{"compound": "In2Ga2SbP3", "space_group": "R3m", "method": "PBE", "remark": "doubtful: the cell is unstable against strain in DFT", "stiffness matrix element C11 [GPa]": 43.11, "stiffness matrix element C12 [GPa]": 98.30, "stiffness matrix element C13 [GPa]": 28.60, "stiffness matrix element C33 [GPa]": 116.2, "stiffness matrix element C44 [GPa]": 27.75}